alpha-quartz SiO2 (P3221), C on O's site, charge 0, spin 1, about C1 symmetry, nucleus: O with 2 Si at 1.60 to 1.61 Å, 2.77 Å from the atom with the most spin; r2SCAN on HSE06 geometries (remark: in a test radical the isotropic part was over 25% off the all-electron value); isotropic ¹⁷O hyperfine coupling a -5.84 MHz; axial ¹⁷O hyperfine coupling b (A∥ = a + 2b) -1.89 MHz
baddeleyite-type hafnium(IV) oxide, complex of an O vacancy and a Hf vacancy, charge -1, spin 1/2, on the O site with 3 Hf at a mean 2.08 Å, about C1 symmetry, nucleus: O with 3 Hf at 2.04 to 2.11 Å, 2.55 Å from the atom with the most spin; r2SCAN on HSE06 geometries (remark: this charge is never the stable one; in a test radical the isotropic part was over 25% off the all-electron value); isotropic ¹⁷O hyperfine coupling a -4.01 MHz; axial ¹⁷O hyperfine coupling b (A∥ = a + 2b) -4.07 MHz